First-principles data

NaV2O4 in C2/c | r2SCAN+U | min. optical phonon freq.: 89 cm-1
Au<sub>2</sub>V<sub>2</sub>O<sub>7</sub> in C2/c, no. 15 | r2SCAN+U | net magnetic moment μ: 0.00 μ_B/atom